Relaxed structures from a DFT study of interstitial Na at the Frank partial of interstitial type in Si (Fd-3m)

They can include metastable forms and reference structures, such as a clean host or a free molecule. Learned potentials proposed many of the starting structures, and made any amorphous part.

The defect in the dipole's cell (NaSi624, net moment 1 μB), relaxed in r2SCAN:
625
Lattice="20.0514 -20.3168 -0.0005 20.2121 20.3168 -0.0013 0 0 15.3992" pbc="T T T"
Si 25.354 -12.393 0.021
Si 18.64 -9.756 0.018
Si 14.107 -9.153 0.003
Si 20.89 -9.011 0.04
Si 14.131 -6.762 0.043
Si 25.548 6.791 0.045
Si 18.801 9.021 0.039
Si 25.584 9.182 0.004
Si 21.05 9.77 0.018
Si 14.341 12.399 0.021
Si 25.369 -10.05 0.059
Si 27.654 -9.522 0.103
Si 27.652 -7.14 0.12
Si 20.914 -6.661 0.08
Si 29.919 -6.566 0.134
Si 23.193 -5.977 0.101
Si 16.364 -5.893 0.067
Si 23.232 -3.602 0.141
Si 16.379 -3.514 0.119
Si 11.802 -2.806 0.12
Si 18.655 -2.738 0.13
Si 21.02 2.747 0.131
Si 23.291 3.532 0.122
Si 16.447 3.607 0.141
Si 23.319 5.911 0.068
Si 16.493 5.983 0.101
Si 9.775 6.563 0.133
Si 18.771 6.671 0.079
Si 12.039 7.145 0.12
Si 12.038 9.526 0.103
Si 14.323 10.056 0.059
Si 29.941 -4.171 0.185
Si 25.518 -2.898 0.171
Si 18.703 -0.366 0.194
Si 20.975 0.376 0.194
Si 14.162 2.899 0.169
Si 27.783 2.925 0.232
Si 9.756 4.167 0.177
Si 25.498 -0.478 0.282
Si 14.176 0.478 0.282
Si 11.918 -0.291 0.425
Si 27.75 0.293 0.454
Si 31.394 1.34 1.45
Si 8.307 -1.339 1.471
Si 6.02 -1.137 1.596
Si 33.682 1.143 1.596
Si 35.859 -1.949 1.738
Si 33.751 -1.118 1.661
Si 5.959 1.125 1.654
Si 3.85 1.956 1.738
Si 37.836 1.983 1.741
Si 22.099 18.348 1.731
Si 19.953 19.158 1.75
Si 19.766 -19.147 1.754
Si 17.56 -15.992 1.838
Si 6.398 -4.771 1.839
Si 8.514 -3.635 1.84
Si 31.182 3.638 1.844
Si 33.296 4.785 1.841
Si 22.141 16.006 1.834
Si 24.117 -16.061 1.869
Si 19.755 -15.201 1.854
Si 26.44 -13.251 1.945
Si 13.066 -13.203 1.869
Si 19.748 -12.869 1.898
Si 15.251 -12.226 1.888
Si 21.984 -12.144 1.92
Si 15.261 -9.867 1.925
Si 10.803 -9.565 1.892
Si 17.491 -9.016 1.947
Si 10.863 -7.19 1.887
Si 33.337 -4.736 1.899
Si 35.632 -4.249 1.867
Si 6.361 4.74 1.897
Si 28.829 7.218 1.891
Si 22.198 9.032 1.947
Si 28.89 9.592 1.891
Si 24.427 9.889 1.926
Si 17.712 12.153 1.92
Si 24.441 12.246 1.886
Si 19.947 12.882 1.897
Si 26.626 13.219 1.865
Si 13.255 13.255 1.945
Si 19.946 15.214 1.853
Si 28.738 -10.44 2.032
Si 22.004 -9.809 1.962
Si 24.281 -9.184 1.986
Si 31.003 -7.495 2.044
Si 24.302 -6.821 2.022
Si 17.511 -6.654 1.988
Si 26.583 -6.205 2.048
Si 12.976 -6.02 1.971
Si 19.773 -5.883 2.008
Si 12.97 -3.587 2.035
Si 19.911 5.894 2.008
Si 26.7 6.075 1.985
Si 13.106 6.211 2.048
Si 22.172 6.67 1.99
Si 15.386 6.829 2.022
Si 8.692 7.498 2.042
Si 15.411 9.192 1.986
Si 17.687 9.818 1.961
Si 10.954 10.443 2.033
Si 26.619 -3.798 2.085
Si 19.805 -3.52 2.05
Si 28.898 -3.154 2.138
Si 22.091 -2.792 2.069
Si 15.227 -2.73 2.051
Si 22.112 -0.416 2.126
Si 17.567 0.425 2.126
Si 24.423 2.741 2.064
Si 17.588 2.8 2.069
Si 10.79 3.159 2.137
Si 19.873 3.531 2.052
Si 26.646 3.655 2.131
Si 13.068 3.804 2.084
Si 15.303 -0.336 2.179
Si 24.376 0.345 2.182
Si 28.813 -0.715 2.436
Si 10.881 0.722 2.425
Si 8.832 -0.068 3.333
Si 30.868 0.081 3.323
Si 5.046 -1.93 3.543
Si 34.656 1.941 3.543
Si 32.537 -1.588 3.572
Si 2.892 -1.16 3.646
Si 36.812 1.171 3.643
Si 7.16 1.596 3.572
Si 20.773 -18.342 3.682
Si 36.854 -1.143 3.663
Si 2.857 1.153 3.664
Si 18.939 18.354 3.678
Si 20.831 -15.999 3.775
Si 23.047 -15.261 3.796
Si 16.459 -15.225 3.766
Si 16.419 -12.902 3.809
Si 23.075 -12.948 3.842
Si 18.634 -12.098 3.826
Si 11.949 -10.227 3.817
Si 9.714 -6.538 3.802
Si 5.194 -4.22 3.755
Si 9.737 -4.15 3.788
Si 32.249 -3.874 3.817
Si 7.445 3.882 3.818
Si 29.953 4.165 3.79
Si 34.502 4.231 3.755
Si 29.981 6.555 3.801
Si 32.108 7.726 3.796
Si 27.744 10.248 3.818
Si 21.059 12.112 3.825
Si 27.797 12.611 3.795
Si 23.272 12.92 3.807
Si 16.62 12.958 3.841
Si 23.236 15.241 3.765
Si 16.651 15.271 3.796
Si 18.868 16.011 3.773
Si 25.355 -12.392 3.87
Si 25.369 -10.049 3.909
Si 18.639 -9.757 3.868
Si 14.105 -9.156 3.853
Si 20.889 -9.011 3.889
Si 14.13 -6.764 3.893
Si 20.915 -6.66 3.929
Si 16.363 -5.895 3.917
Si 23.319 5.912 3.919
Si 18.77 6.671 3.929
Si 25.547 6.8 3.906
Si 18.8 9.021 3.889
Si 25.582 9.188 3.858
Si 21.049 9.771 3.868
Si 14.323 10.057 3.909
Si 14.341 12.399 3.871
Si 27.655 -9.52 3.953
Si 27.652 -7.138 3.969
Si 29.917 -6.557 3.982
Si 23.195 -5.974 3.95
Si 29.936 -4.16 4.027
Si 23.236 -3.599 3.99
Si 16.378 -3.515 3.969
Si 25.523 -2.891 4.018
Si 11.802 -2.806 3.97
Si 18.654 -2.738 3.979
Si 18.704 -0.367 4.043
Si 20.976 0.375 4.044
Si 21.016 2.747 3.984
Si 27.889 2.821 3.99
Si 14.161 2.898 4.018
Si 23.286 3.531 3.981
Si 16.445 3.608 3.99
Si 9.757 4.167 4.027
Si 16.492 5.983 3.95
Si 9.775 6.563 3.982
Si 12.039 7.145 3.97
Si 12.038 9.526 3.954
Si 25.509 -0.471 4.132
Si 14.175 0.478 4.131
Si 11.917 -0.291 4.275
Si 27.766 0.302 4.278
Si 8.309 -1.339 5.321
Si 31.393 1.353 5.315
Si 6.022 -1.137 5.445
Si 33.68 1.147 5.446
Si 33.74 -1.115 5.502
Si 5.964 1.125 5.503
Si 19.753 -19.146 5.597
Si 35.85 -1.946 5.585
Si 3.856 1.957 5.587
Si 37.817 1.982 5.578
Si 22.097 18.349 5.58
Si 19.951 19.159 5.597
Si 24.118 -16.06 5.718
Si 17.555 -15.993 5.685
Si 19.751 -15.202 5.703
Si 13.066 -13.204 5.717
Si 19.747 -12.87 5.747
Si 15.25 -12.227 5.737
Si 10.803 -9.568 5.741
Si 10.862 -7.193 5.737
Si 6.398 -4.771 5.689
Si 33.335 -4.732 5.745
Si 35.63 -4.246 5.717
Si 8.514 -3.635 5.69
Si 31.177 3.647 5.691
Si 6.362 4.741 5.747
Si 33.294 4.785 5.688
Si 28.829 7.211 5.735
Si 28.891 9.587 5.739
Si 24.44 12.251 5.737
Si 19.946 12.883 5.746
Si 26.627 13.22 5.716
Si 19.945 15.215 5.702
Si 22.139 16.007 5.683
Si 26.441 -13.25 5.794
Si 21.983 -12.144 5.769
Si 15.261 -9.868 5.775
Si 22.004 -9.809 5.811
Si 24.28 -9.184 5.835
Si 17.491 -9.016 5.796
Si 17.511 -6.654 5.838
Si 12.975 -6.022 5.821
Si 26.713 6.044 5.821
Si 22.17 6.671 5.838
Si 22.197 9.033 5.796
Si 15.411 9.192 5.836
Si 17.687 9.82 5.811
Si 24.423 9.896 5.776
Si 17.711 12.155 5.769
Si 13.254 13.259 5.794
Si 28.739 -10.439 5.881
Si 31.002 -7.492 5.89
Si 24.303 -6.821 5.871
Si 26.584 -6.204 5.897
Si 19.774 -5.883 5.857
Si 26.62 -3.796 5.932
Si 12.97 -3.588 5.885
Si 19.806 -3.52 5.9
Si 22.093 -2.792 5.918
Si 15.226 -2.731 5.901
Si 24.454 2.741 5.901
Si 17.584 2.8 5.919
Si 19.866 3.531 5.9
Si 26.709 3.608 5.89
Si 13.068 3.804 5.934
Si 19.909 5.894 5.857
Si 13.106 6.211 5.898
Si 15.386 6.83 5.872
Si 8.693 7.499 5.892
Si 10.954 10.445 5.881
Si 28.898 -3.15 5.985
Si 22.116 -0.416 5.975
Si 15.302 -0.337 6.028
Si 24.38 0.347 6.028
Si 17.564 0.424 5.974
Si 10.79 3.159 5.987
Si 28.812 -0.71 6.273
Si 10.881 0.722 6.275
Si 8.832 -0.068 7.184
Si 30.866 0.079 7.177
Si 5.046 -1.929 7.392
Si 32.538 -1.588 7.421
Si 7.16 1.596 7.424
Si 34.66 1.942 7.391
Si 20.773 -18.341 7.522
Si 2.893 -1.159 7.494
Si 36.851 -1.143 7.508
Si 2.857 1.154 7.508
Si 36.814 1.171 7.492
Si 18.938 18.354 7.525
Si 20.831 -15.999 7.622
Si 23.048 -15.261 7.645
Si 16.457 -15.225 7.615
Si 5.193 -4.219 7.604
Si 9.737 -4.151 7.638
Si 29.951 4.169 7.637
Si 34.5 4.232 7.603
Si 29.979 6.557 7.649
Si 32.107 7.726 7.645
Si 27.798 12.608 7.645
Si 23.236 15.242 7.614
Si 16.651 15.272 7.644
Si 18.867 16.012 7.622
Si 16.419 -12.902 7.658
Si 23.075 -12.948 7.691
Si 25.355 -12.392 7.72
Si 18.634 -12.098 7.676
Si 11.948 -10.227 7.667
Si 18.639 -9.757 7.718
Si 14.105 -9.157 7.703
Si 20.889 -9.011 7.739
Si 14.129 -6.765 7.742
Si 9.714 -6.539 7.652
Si 32.25 -3.874 7.667
Si 7.445 3.882 7.669
Si 25.549 6.795 7.732
Si 18.8 9.021 7.738
Si 25.583 9.185 7.699
Si 21.049 9.771 7.718
Si 27.745 10.245 7.665
Si 21.059 12.112 7.675
Si 14.34 12.401 7.719
Si 23.272 12.921 7.658
Si 16.62 12.959 7.69
Si 25.369 -10.049 7.758
Si 27.654 -9.521 7.802
Si 27.652 -7.139 7.818
Si 20.915 -6.66 7.779
Si 29.917 -6.559 7.829
Si 23.195 -5.974 7.799
Si 16.362 -5.895 7.766
Si 23.236 -3.599 7.839
Si 16.378 -3.516 7.818
Si 11.802 -2.806 7.82
Si 18.653 -2.739 7.828
Si 21.017 2.747 7.825
Si 27.888 2.819 7.81
Si 23.288 3.529 7.809
Si 16.445 3.607 7.841
Si 23.32 5.91 7.765
Si 16.492 5.983 7.8
Si 9.775 6.564 7.832
Si 18.77 6.671 7.779
Si 12.039 7.146 7.82
Si 12.038 9.527 7.802
Si 14.323 10.058 7.758
Si 29.938 -4.163 7.87
Si 25.523 -2.891 7.865
Si 18.701 -0.367 7.891
Si 20.971 0.375 7.888
Si 14.161 2.898 7.869
Si 9.757 4.167 7.877
Si 25.512 -0.471 7.978
Si 14.175 0.478 7.981
Si 11.917 -0.291 8.125
Si 27.772 0.303 8.121
Si 8.307 -1.339 9.171
Si 31.398 1.352 9.163
Si 6.02 -1.137 9.295
Si 33.745 -1.117 9.348
Si 33.685 1.144 9.291
Si 19.767 -19.147 9.442
Si 35.855 -1.948 9.434
Si 5.959 1.125 9.353
Si 3.85 1.956 9.436
Si 37.837 1.984 9.417
Si 22.1 18.348 9.428
Si 19.954 19.159 9.443
Si 17.561 -15.992 9.531
Si 6.397 -4.771 9.538
Si 8.514 -3.635 9.539
Si 31.176 3.646 9.537
Si 33.293 4.786 9.536
Si 22.14 16.007 9.533
Si 24.117 -16.06 9.567
Si 19.755 -15.2 9.551
Si 26.44 -13.251 9.644
Si 13.066 -13.203 9.567
Si 19.748 -12.869 9.596
Si 15.25 -12.227 9.586
Si 21.984 -12.144 9.618
Si 15.26 -9.868 9.624
Si 10.803 -9.567 9.59
Si 17.491 -9.017 9.646
Si 10.863 -7.192 9.587
Si 33.336 -4.733 9.594
Si 35.632 -4.247 9.566
Si 6.361 4.74 9.597
Si 28.83 7.211 9.584
Si 22.198 9.032 9.645
Si 28.892 9.587 9.59
Si 24.427 9.889 9.622
Si 17.712 12.153 9.616
Si 24.441 12.246 9.585
Si 19.947 12.883 9.595
Si 26.626 13.22 9.564
Si 13.254 13.258 9.643
Si 19.946 15.214 9.551
Si 28.738 -10.439 9.731
Si 22.004 -9.809 9.66
Si 24.281 -9.184 9.685
Si 31.002 -7.494 9.738
Si 24.303 -6.821 9.72
Si 17.51 -6.655 9.687
Si 26.585 -6.205 9.746
Si 12.976 -6.021 9.671
Si 19.772 -5.885 9.707
Si 12.97 -3.588 9.735
Si 19.803 -3.521 9.748
Si 24.428 2.74 9.74
Si 19.873 3.531 9.748
Si 26.659 3.642 9.665
Si 19.911 5.894 9.706
Si 26.702 6.067 9.66
Si 13.106 6.211 9.748
Si 22.172 6.669 9.686
Si 15.386 6.829 9.722
Si 8.692 7.498 9.742
Si 15.411 9.192 9.685
Si 17.687 9.818 9.66
Si 10.954 10.444 9.731
Si 26.621 -3.797 9.779
Si 28.905 -3.16 9.828
Si 22.089 -2.794 9.765
Si 15.227 -2.73 9.75
Si 22.104 -0.418 9.82
Si 17.566 0.424 9.825
Si 17.588 2.8 9.768
Si 10.79 3.159 9.837
Si 13.068 3.804 9.784
Si 15.303 -0.336 9.879
Si 24.365 0.343 9.864
Si 28.833 -0.721 10.11
Si 10.88 0.722 10.125
Si 8.831 -0.068 11.033
Si 30.887 0.085 11.032
Si 5.044 -1.93 11.242
Si 34.695 1.949 11.216
Si 32.551 -1.59 11.271
Si 2.89 -1.159 11.344
Si 36.843 1.171 11.331
Si 7.158 1.596 11.273
Si 20.769 -18.342 11.376
Si 36.86 -1.144 11.354
Si 2.854 1.154 11.361
Si 34.512 4.234 11.443
Si 18.945 18.352 11.373
Si 20.83 -15.999 11.472
Si 23.047 -15.262 11.495
Si 16.468 -15.222 11.463
Si 16.422 -12.9 11.506
Si 23.075 -12.948 11.541
Si 18.636 -12.097 11.525
Si 11.948 -10.225 11.516
Si 9.713 -6.538 11.501
Si 5.193 -4.219 11.454
Si 9.737 -4.15 11.487
Si 32.255 -3.876 11.519
Si 7.444 3.882 11.518
Si 29.943 4.165 11.483
Si 29.977 6.557 11.504
Si 32.107 7.728 11.493
Si 27.743 10.248 11.514
Si 21.059 12.111 11.524
Si 27.797 12.611 11.493
Si 23.273 12.918 11.507
Si 16.622 12.954 11.538
Si 23.236 15.24 11.464
Si 16.655 15.267 11.491
Si 18.87 16.01 11.471
Si 25.355 -12.392 11.57
Si 25.369 -10.05 11.608
Si 18.639 -9.757 11.567
Si 14.106 -9.155 11.552
Si 20.888 -9.013 11.588
Si 14.13 -6.763 11.592
Si 20.911 -6.664 11.628
Si 23.19 -5.982 11.649
Si 16.363 -5.894 11.616
Si 27.786 2.871 11.583
Si 23.319 5.911 11.615
Si 16.493 5.983 11.65
Si 18.771 6.671 11.628
Si 25.548 6.792 11.587
Si 18.801 9.021 11.588
Si 25.584 9.182 11.55
Si 21.05 9.77 11.567
Si 14.323 10.056 11.608
Si 14.341 12.398 11.567
Si 27.654 -9.521 11.652
Si 27.652 -7.14 11.667
Si 29.918 -6.564 11.679
Si 29.942 -4.169 11.716
Si 23.225 -3.61 11.688
Si 16.378 -3.515 11.668
Si 25.51 -2.911 11.713
Si 11.802 -2.806 11.67
Si 18.654 -2.738 11.678
Si 18.703 -0.366 11.743
Si 20.976 0.376 11.741
Si 21.021 2.747 11.677
Si 14.162 2.899 11.718
Si 23.292 3.531 11.665
Si 16.447 3.607 11.69
Si 9.756 4.167 11.727
Si 9.775 6.563 11.682
Si 12.039 7.145 11.669
Si 12.038 9.526 11.652
Si 25.458 -0.498 11.821
Si 14.175 0.478 11.831
Si 27.707 0.231 11.919
Si 11.918 -0.291 11.975
Si 8.307 -1.339 13.02
Si 31.588 1.34 13.002
Si 6.019 -1.137 13.145
Si 33.774 -1.143 13.195
Si 5.959 1.125 13.203
Si 33.836 1.118 13.153
Si 19.759 -19.147 13.297
Si 35.881 -1.965 13.283
Si 3.85 1.956 13.287
Si 37.825 1.983 13.279
Si 22.097 18.348 13.279
Si 19.951 19.158 13.296
Si 24.117 -16.06 13.417
Si 17.559 -15.992 13.384
Si 19.754 -15.202 13.402
Si 13.073 -13.185 13.415
Si 19.747 -12.87 13.446
Si 15.259 -12.22 13.436
Si 10.803 -9.565 13.44
Si 10.863 -7.19 13.436
Si 6.398 -4.771 13.388
Si 33.342 -4.74 13.443
Si 35.64 -4.261 13.417
Si 8.514 -3.635 13.389
Si 31.24 3.675 13.379
Si 6.361 4.74 13.447
Si 33.337 4.809 13.387
Si 28.824 7.219 13.432
Si 28.89 9.593 13.438
Si 24.442 12.245 13.436
Si 19.947 12.882 13.446
Si 26.627 13.219 13.414
Si 19.946 15.213 13.401
Si 22.14 16.006 13.383
Si 26.44 -13.251 13.494
Si 21.983 -12.145 13.469
Si 15.263 -9.863 13.474
Si 22.002 -9.81 13.511
Si 24.279 -9.187 13.535
Si 17.493 -9.014 13.496
Si 17.511 -6.653 13.538
Si 12.976 -6.02 13.52
Si 26.703 6.063 13.518
Si 22.172 6.669 13.537
Si 22.199 9.031 13.496
Si 15.412 9.192 13.535
Si 17.688 9.819 13.51
Si 24.427 9.887 13.474
Si 17.712 12.153 13.468
Si 13.256 13.253 13.492
Si 28.738 -10.439 13.581
Si 31.003 -7.494 13.59
Si 24.298 -6.825 13.571
Si 26.58 -6.213 13.597
Si 19.773 -5.883 13.557
Si 26.606 -3.808 13.633
Si 12.97 -3.587 13.585
Si 19.804 -3.52 13.599
Si 22.09 -2.794 13.618
Si 15.227 -2.73 13.6
Si 24.432 2.741 13.601
Si 17.589 2.8 13.618
Si 19.874 3.531 13.599
Si 26.665 3.639 13.587
Si 13.068 3.804 13.634
Si 19.912 5.894 13.557
Si 13.106 6.211 13.598
Si 15.386 6.829 13.572
Si 8.692 7.498 13.592
Si 10.954 10.444 13.581
Si 28.893 -3.201 13.685
Si 22.109 -0.417 13.675
Si 15.303 -0.336 13.728
Si 24.372 0.345 13.73
Si 17.567 0.425 13.675
Na 29.128 1.929 13.665
Si 10.79 3.159 13.687
Si 28.799 -0.784 14
Si 10.88 0.721 13.975
Si 30.915 0.04 14.846
Si 8.831 -0.068 14.883
Si 5.044 -1.93 15.092
Si 32.58 -1.612 15.119
Si 7.158 1.596 15.123
Si 34.7 1.949 15.123
Si 20.768 -18.342 15.228
Si 2.89 -1.16 15.195
Si 36.858 -1.146 15.212
Si 2.853 1.154 15.211
Si 36.846 1.168 15.205
Si 18.943 18.352 15.228
Si 20.83 -15.999 15.323
Si 23.047 -15.262 15.346
Si 16.468 -15.221 15.317
Si 5.193 -4.219 15.304
Si 9.737 -4.15 15.337
Si 34.513 4.236 15.312
Si 29.981 6.585 15.348
Si 32.115 7.737 15.346
Si 27.797 12.61 15.344
Si 23.236 15.24 15.314
Si 16.655 15.266 15.348
Si 18.871 16.009 15.323
Si 16.422 -12.899 15.359
Si 23.074 -12.948 15.391
Si 18.637 -12.096 15.376
Si 11.95 -10.219 15.366
Si 9.714 -6.538 15.351
Si 32.255 -3.89 15.365
Si 7.444 3.882 15.368
Si 29.961 4.208 15.359
Si 27.744 10.246 15.365
Si 21.059 12.111 15.375
Si 23.273 12.918 15.356
Si 16.622 12.954 15.392
